DFT results

When PtCu2 [P2/m] is calculated with r2SCAN, the ρ_calc is 13.87 g/cm^3, the cohesive energy per atom is 4.63 eV atom⁻¹ and the N(E_F) is 0.424 per eV per atom. When HfTi₂Au₆ [Immm, #71] is calculated with r2SCAN, the ρ_calc is 15.42 g/cm^3, the E_hull (compound itself excluded from the hull) is -6 meV atom⁻¹, the cohesive energy per atom is 4.56 eV atom⁻¹ and the N(E_F) is 0.25 per eV per atom. We ran r2SCAN on PbIn₃₂Sn₈S₃₁ [R3, #146] and found that its ρ_calc is 4.87 g/cm^3, its E_hull (compound itself excluded from the hull) is 16 meV atom⁻¹ and its cohesive energy per atom is 3.36 eV atom⁻¹. We ran r2SCAN+rVV10 on 1T-TiS₂ and found that its ρ_calc is 3.21 g/cm^3, its E_hull (compound itself excluded from the hull) is -28 meV atom⁻¹ and its cohesive energy per atom is 5.20 eV atom⁻¹. Measurements on it find a density of 3.22 g/cm³ (293 K) and a cohesive energy of 4.94 eV per atom (heats of formation). We ran r2SCAN on ordered K₀.₂₅Na₀.₇₅BaB₆Se [C2, #5] and found that its ρ_calc is 3.81 g/cm^3, its E_hull (compound itself excluded from the hull) is 33 meV atom⁻¹ and its cohesive energy per atom is 5.39 eV atom⁻¹. We ran r2SCAN+rVV10 on CaMgS2 [P3m1] and found that its ρ_calc is 2.30 g/cm^3, its E_hull (compound itself excluded from the hull) is 154 meV atom⁻¹ and its cohesive energy per atom is 4.48 eV atom⁻¹. We ran r2SCAN on CaPd₉Hg₂ [R3̄m, #166] and found that its ρ_calc is 11.00 g/cm^3, its E_hull (compound itself excluded from the hull) is 120 meV atom⁻¹, its cohesive energy per atom is 3.51 eV atom⁻¹ and its N(E_F) is 0.84 per eV per atom. When KCuSnTe₂ [Pnma, #62] is calculated with r2SCAN, the ρ_calc is 5.06 g/cm^3, the E_hull (compound itself excluded from the hull) is 49 meV atom⁻¹ and the cohesive energy per atom is 3.01 eV atom⁻¹. We ran r2SCAN on Ru3OsSi4 [Im-3m] and found that its ρ_calc is 10.11 g/cm^3, its E_hull (compound itself excluded from the hull) is 22 meV atom⁻¹, its cohesive energy per atom is 6.28 eV atom⁻¹ and its N(E_F) is 0.12 per eV per atom. We ran r2SCAN on Hf2BSb [P63/mmc] and found that its ρ_calc is 11.03 g/cm^3, its E_hull (compound itself excluded from the hull) is 69 meV atom⁻¹, its cohesive energy per atom is 6.07 eV atom⁻¹ and its N(E_F) is 0.46 per eV per atom. We ran r2SCAN+rVV10 on BiPdTe [P6₃/mmc, #194] and found that its ρ_calc is 9.90 g/cm^3, its E_hull (compound itself excluded from the hull) is 353 meV atom⁻¹, its cohesive energy per atom is 3.17 eV atom⁻¹ and its N(E_F) is 0.43 per eV per atom. Experiment gives BiPdTe (michenerite, P213) a density of 10 g/cm³. We ran r2SCAN on Ba₂ScPaO₆ [Fm3̄m, #225] and found that its ρ_calc is 6.85 g/cm^3, its E_hull (compound itself excluded from the hull) is 5 meV atom⁻¹ and its cohesive energy per atom is 6.78 eV atom⁻¹.